Relaxed structures from a DFT study of these cases:
- bulk monoclinic (P21/c) HfO2; clamped to the polar phase's lattice in its (001) plane, twofold axis a along the polar phase's long axis
- bulk hcp Ru; stress-free
- a shorted capacitor of monoclinic (P21/c) HfO2 (001) between Ru(0001) electrodes; 8 cation planes thick, clamped to the polar phase's lattice, twofold axis a along the polar phase's long axis, hcp Ru strained to fit the film, abrupt single-domain model

They can include metastable forms, forms that only their symmetry keeps from distorting, and reference structures, such as a clean host or a free molecule. Many lattices were held, and may come from another functional. Learned potentials proposed many of the starting structures, and made any amorphous part.

A periodic stack of film and electrode (48 Hf, 96 O and 78 Ru atoms), relaxed in r2SCAN+rVV10 with its third lattice vector free:
222
Lattice="5.2214 5.0118 0 -5.2214 10.0236 0 -1.7996 4.1329 34.4867" pbc="T T T"
Hf -2.394 7.388 0.027
Hf 2.832 7.388 0.085
Hf -2.486 12.387 0.121
O 1.625 3.962 0.486
O -3.605 8.916 0.459
O 1.663 8.969 0.467
O -1.341 5.806 0.971
O 3.897 5.784 0.981
O -1.337 10.812 1.009
O 1.198 6.31 1.347
O -4.031 11.28 1.346
O 1.21 11.3 1.377
O -1.729 8.108 1.963
O 3.461 8.079 2.03
O -1.781 13.094 2.05
Hf 2.351 4.797 2.309
Hf -2.873 9.786 2.297
Hf 2.363 9.802 2.317
Hf -0.234 1.938 2.717
Hf -0.237 6.967 2.71
Hf -0.246 11.965 2.724
O 0.833 3.644 3.02
O -4.38 8.644 3.024
O 0.839 8.66 3.018
O -1.357 5.415 3.672
O 3.861 5.407 3.679
O -1.369 10.412 3.679
O 1.344 5.925 3.928
O -3.879 10.929 3.927
O 1.345 10.93 3.941
O -0.856 7.67 4.65
O -0.843 2.648 4.668
O -0.838 12.665 4.674
Hf 0.207 4.383 4.91
Hf 0.204 9.399 4.915
Hf 0.205 14.406 4.915
Hf -2.412 6.549 5.33
Hf 2.81 6.548 5.327
Hf -2.414 11.556 5.326
O 1.775 3.268 5.578
O -3.449 8.28 5.585
O 1.767 8.277 5.581
O -1.282 5.003 6.305
O 3.94 5.002 6.307
O -1.282 10.014 6.309
O 1.229 5.527 6.519
O -3.993 10.54 6.519
O 1.23 10.539 6.524
O -1.821 7.253 7.275
O 3.395 7.252 7.275
O -1.828 12.261 7.277
Hf 2.369 3.983 7.506
Hf -2.854 8.996 7.508
Hf 2.367 8.996 7.508
Hf -0.242 1.134 7.925
Hf -0.24 6.144 7.927
Hf -0.242 11.157 7.927
O 0.782 2.879 8.158
O 0.785 7.888 8.161
O 0.784 12.901 8.159
O -1.377 4.601 8.912
O -1.377 9.611 8.914
O -1.377 14.624 8.911
O 1.336 5.128 9.116
O -3.886 10.141 9.114
O 1.336 10.14 9.117
O -0.826 1.841 9.867
O -0.824 6.851 9.869
O -0.826 11.864 9.868
Hf 0.199 3.585 10.101
Hf 0.201 8.595 10.102
Hf 0.2 13.607 10.101
Hf -2.41 5.746 10.521
Hf 2.813 5.745 10.52
Hf -2.409 10.756 10.519
O -3.435 7.492 10.751
O 1.784 7.489 10.754
O -3.442 12.499 10.754
O -1.27 4.202 11.509
O -1.27 9.214 11.508
O -1.271 14.226 11.504
O 1.241 4.726 11.724
O -3.981 9.739 11.719
O 1.241 9.739 11.721
O -1.815 6.462 12.449
O 3.415 6.464 12.446
O -1.812 11.474 12.442
Hf -2.848 8.197 12.702
Hf 2.37 8.193 12.701
Hf -2.85 13.204 12.698
Hf -0.248 5.346 13.118
Hf -0.246 10.359 13.113
Hf -0.244 15.366 13.114
O 0.803 7.08 13.361
O -4.405 12.082 13.38
O 0.798 12.1 13.355
O -1.384 3.803 14.102
O -1.382 8.825 14.099
O -1.385 13.834 14.088
O 1.317 4.314 14.357
O -3.892 9.34 14.35
O 1.32 9.334 14.35
O -0.874 6.086 15.008
O -0.882 11.11 15.004
O -0.879 16.104 15.012
Hf 0.195 7.79 15.311
Hf -5.023 12.786 15.319
Hf 0.207 12.799 15.305
Hf -2.39 4.93 15.721
Hf -2.387 9.968 15.731
Hf -2.402 14.962 15.712
O 1.722 6.661 16
O 1.74 11.668 15.981
O -3.531 11.645 16.067
O -1.236 3.418 16.685
O -1.229 8.474 16.679
O -1.25 13.464 16.653
O -3.922 8.939 17.022
O 1.286 8.956 17.05
O -3.919 13.946 17.06
O -1.658 5.769 17.542
O -1.654 10.837 17.572
O -1.703 15.792 17.564
Hf -2.771 7.366 17.906
Hf 2.354 7.353 17.945
Hf -2.868 12.365 18.004
Hf -0.233 14.646 18.238
Hf -0.219 4.603 18.305
Hf -0.196 9.709 18.34
O 0.794 6.318 18.642
O -4.426 11.29 18.731
O 0.922 11.382 18.68
O -1.773 8.611 19.166
O 3.423 8.555 19.186
O -1.548 13.433 19.189
Ru 0.883 6.148 20.817
Ru 1.607 11.445 20.815
Ru -1.539 4.931 20.944
Ru 3.32 7.343 20.945
Ru 1.211 8.823 20.948
Ru -3.142 9.158 20.892
Ru -5.078 10.85 20.869
Ru -0.324 13.062 20.939
Ru -4.681 13.493 20.924
Ru -2.332 14.585 20.913
Ru -1.141 7.687 20.967
Ru -2.726 11.905 21.036
Ru -0.763 10.396 21.066
Ru -0.631 6.21 22.974
Ru 1.778 7.369 23.009
Ru -2.663 7.742 22.987
Ru 2.168 10.076 23.018
Ru 0.178 11.637 23.024
Ru -1.843 13.167 23.022
Ru 0.577 14.337 22.972
Ru -3.849 14.724 22.957
Ru -1.43 15.851 22.971
Ru -1.03 3.532 23.063
Ru -0.226 8.908 23.058
Ru -2.267 10.444 23.105
Ru -4.255 12.022 23.092
Ru -1.556 4.967 25.186
Ru 0.857 6.115 25.155
Ru -1.158 7.644 25.184
Ru 1.266 8.801 25.184
Ru -3.173 9.17 25.195
Ru -0.741 10.353 25.199
Ru -5.169 10.733 25.189
Ru 1.659 11.514 25.156
Ru -2.754 11.898 25.194
Ru -0.34 13.072 25.184
Ru -4.755 13.458 25.187
Ru -2.351 14.612 25.173
Ru -1.953 17.279 25.168
Ru -0.646 6.22 27.341
Ru -0.248 8.896 27.338
Ru 2.15 10.073 27.339
Ru -2.27 10.429 27.334
Ru -4.272 11.99 27.326
Ru -1.855 13.155 27.332
Ru -6.284 13.536 27.323
Ru 0.547 14.288 27.347
Ru -3.851 14.719 27.327
Ru -1.462 15.831 27.337
Ru 1.758 7.362 27.368
Ru -2.663 7.747 27.365
Ru 0.148 11.619 27.353
Ru -2.77 11.867 29.424
Ru -4.758 13.444 29.417
Ru -1.577 4.956 29.463
Ru 0.859 6.122 29.535
Ru -1.174 7.654 29.549
Ru 1.248 8.798 29.509
Ru -0.773 10.331 29.46
Ru -5.181 10.722 29.501
Ru 1.638 11.505 29.511
Ru -2.381 14.565 29.546
Ru -1.98 17.265 29.498
Ru -3.176 9.163 29.561
Ru -0.374 13.048 29.551
Ru -4.295 11.985 31.485
Ru -6.261 13.493 31.457
Ru -0.663 6.178 31.557
Ru -0.262 8.935 31.583
Ru 2.206 10.052 31.574
Ru -2.345 10.393 31.594
Ru 0.095 11.532 31.576
Ru -1.949 13.039 31.646
Ru 0.528 14.319 31.608
Ru -3.882 14.729 31.63
Ru -1.481 15.837 31.579
Ru 1.812 7.429 31.71
Ru -2.691 7.714 31.704
O -0.045 10.323 33.335
O -0.277 15.448 33.334
O -5.267 15.258 33.351
O -2.633 12.592 33.781
O -2.746 17.509 33.847
O -2.627 7.543 33.878
Hf -1.618 9.259 34.216
Hf -6.862 14.179 34.177
Hf -1.606 14.249 34.279
